Simulation summary

compound	system	functional	remark	degree of diffuse electron scattering, 1 - p (0 when purely specular)	resistivity size-effect coefficient per surface, Δρ × t, thick-film limit, average over current directions [μΩ cm nm]	excess resistivity × film thickness per surface, thick-film limit, for current flow along [11-1] [μΩ cm nm]	excess resistivity × film thickness per surface, thick-film limit, for current flow along [1-10] [μΩ cm nm]	diffuse scattering fraction 1 - p before relaxation (0 for specular scattering)	fully diffuse value of one surface's contribution to (ρ − ρ_0)d in a thick film [μΩ cm nm]
D022 Al3Hf(112) with a flat, clean surface	116 Å² surface cell	PBEsol+SOC + Boltzmann transport	the same calculation in r2SCAN missed its lab check on pure metals	0.718	19.20	20.62	17.81	0.710	26.73